Calculated properties

Calculations on an In atom (bonded to 5 O; 2.76 Å from the defect) at interstitial H (charge -1; as a hydroxyl; nearest metals Ga at 2.4 Å, In at 2.7 Å, In at 2.8 Å, Ga at 3.1 Å and Zn at 3.4 Å) in amorphous mixed oxide of indium, gallium and zinc in the atomic proportions 1:3:2 with HSE06 on r2SCAN geometries (remark: such values missed their lab check, which had only other elements; a learned potential made the glass; metals trap two of the electrons, and in HSE06 such forms are almost never as stable as charge +1; the sign means little, as η is near 1) yield a quadrupole coupling C_Q of ¹¹⁵In of 145 MHz. With r2SCAN-D4//rev-vdW-DF2, we obtain for the sublimation 2 Cu(OAc)(s) → Cu2C4H6O4(g) (chain structure, space group P21/m, 4 formula units per primitive cell) (remark: the same calculation in rev-vdW-DF2 missed its lab check on differences between like compounds; a free molecule has an imaginary mode) a static sublimation energy (no vibrations) of 157.9 kJ/mol and a sublimation enthalpy at 298 K of 152.1 kJ/mol.